crystal  symmetry  functional  bulk modulus K [GPa]
MoFeLaBaO6  P2_1/m  r2SCAN+U  168